DFT results

| Crystal | Symmetry | Theory | Electronic density of states at the Fermi level N(EF) [per eV per atom] |
|---|---|---|---|
| tetragonal Mg2AgBi | P4/mmm | DFT (r2SCAN) | 0.27 |
| monoclinic WAs2 | C2/m | DFT (r2SCAN) | 0.35 |
| cubic CuAl2O4 | Fd-3m | DFT (r2SCAN) | 0.068 |
| Rh2TaSi | Cmcm | DFT (r2SCAN) | 0.35 |
| cubic TiAl28 | I-43m | DFT (r2SCAN) | 0.49 |
| V5RuGa2 | P-4m2 | DFT (r2SCAN) | 1.04 |
| orthorhombic Mg3Ir2Si3 | Pnma | DFT (r2SCAN) | 0.26 |
| tetragonal Y5Ge2Bi | I4/mcm | DFT (r2SCAN) | 0.64 |
| monoclinic Rb2ZnPd3F12 | C2/m | DFT (r2SCAN) | 0.055 |
| YRh3As2 | C2/m | DFT (r2SCAN) | 0.28 |
| orthorhombic Fe2B | Fddd | DFT (r2SCAN) | 0.53 |
| hexagonal Sc3CuIn3Si2 | P-62m | DFT (r2SCAN) | 0.47 |
| orthorhombic Zr3ZnAl | Cmcm | DFT (r2SCAN) | 0.61 |
| cubic ScZrFeRu | F-43m | DFT (r2SCAN) | 0.46 |
| monoclinic Sc6P2TeSe3 | C2/m | DFT (r2SCAN) | 0.35 |
| rhombohedral Fe3Co2 | R-3m | DFT (r2SCAN) | 0.42 |
| monoclinic NaCe4N5 | C2/m | DFT (r2SCAN) | 0.93 |
| Ba6Ni25S27 | Pm-3m | DFT (r2SCAN) | 0.72 |
| orthorhombic Sr2Pd5Ga4 | Fmmm | DFT (r2SCAN) | 0.39 |
| Mg4CuZn | I422 | DFT (r2SCAN) | 0.30 |
| Mn5Ni8Sn3 | R-3m | DFT (r2SCAN) | 0.56 |
| tetragonal LaPt2Ga2 | I4/mmm | DFT (r2SCAN) | 0.64 |
| TiCrRh6 | P4/mmm | DFT (r2SCAN) | 0.86 |
| YHf3Ru4 | R-3m | DFT (r2SCAN) | 0.24 |